{"formula": "bare Mo(110) surface", "case": "surface Mo atom (bonded to 10 Mo, and to 3 C of the adsorbate; 0.1 Å above the adsorbate-free surface's top heavy atom) beside intact adsorbed thiophene, surface coverage 0.89 nm⁻²", "xc": "PBEsol ΔSCF on r2SCAN+rVV10 geometries", "remark": "its lab check passed, but had no case like this; at best metastable, as a reacted form is lower", "core-level Mo 3d5/2 binding energy (from the Fermi level, calibrated to one measured line) [eV]": 227.80, "core-level Mo 3d5/2 binding-energy shift (relative to the substrate's own line) [eV]": -0.10}
{"formula": "sandwich of non-crystalline SiO2 between molybdenum (110) slabs enriched in oxygen by 1.8 atoms per nm²", "case": "Mo atom (bonded to 1 O at 2.16 Å and 8 Mo at 2.56 to 3.14 Å; in the electrode's outer plane) in a stack", "xc": "PBEsol ΔSCF on r2SCAN geometries", "remark": "atoms' shifts narrowly missed their lab check; one small model of the interface; the stack has a lower, rebuilt form", "core-level Mo 3d5/2 binding energy (from the Fermi level, calibrated to one measured line) [eV]": 227.96, "core-level Mo 3d binding-energy shift (relative to the mean line inside the electrode) [eV]": -0.16, "initial-state part of the Mo 3d shift (relative to the mean line inside the electrode) [eV]": -0.02, "final-state (screening) part of the Mo 3d shift (relative to the mean line inside the electrode) [eV]": -0.14}
{"formula": "OH-terminated m-ZrO2(-111) (4.5 bridging OH nm⁻²)", "case": "Mo atom (bonded to 2 O and 2 Cl, and to 2 O of the surface) of intact adsorbed MoO2Cl2, surface coverage 0.75 nm⁻²", "xc": "HSE06 ΔSCF on r2SCAN+rVV10 geometries", "remark": "its lab check passed, but had no case like this; its calibration, in a metal, may not carry over; a bond of the surface opens; less sure, as electrons probably drifted into a level that the hole pulls down; functionals disagree widely; less sure for a transition metal in a compound", "core-level Mo 3d5/2 binding energy (from the vacuum level of the adsorbate-free surface, calibrated to one measured line) [eV]": 238.24}
{"formula": "bare Cu(111)", "case": "Mo atom (in Cl3MoO; bonded to O and 3 Cl, and to 3 Cu of the surface) of reacted MoOCl4 (split into Cl3MoO (on Cu) and Cl (on Cu)), coverage 1.14 per nm²", "xc": "PBEsol ΔSCF on r2SCAN+rVV10 geometries", "remark": "its lab check passed, but had no case like this; its calibration, in a metal, may not carry over; other products may be lower; less sure for a transition metal in a compound", "core-level Mo 3d5/2 binding energy (from the Fermi level, calibrated to one measured line) [eV]": 228.93}